* interstitial Mo in amorphous Hf2Si2O5N2, charge +2, mean over cells: r2SCAN meta-GGA (remark: not checked against measurements; a learned potential made the glass) effective migration barrier over 10 Å, measured from the lowest site 3.43 eV